Calculated properties

Calculations on WMoTe<sub>2</sub>Se<sub>2</sub> in P3m1 with r²SCAN+rVV10 yield an effective mass of electrons in the (001) plane of 0.60 mₑ and a c-axis electron effective mass of 0.70 mₑ.

With r²SCAN+rVV10, we obtain for PdZrTe2 in P3m1 an occupation n_5p per Te atom of 4.4 and a mean energy of the filled tellurium 5p states measured from the valence band edge of -3.33 eV.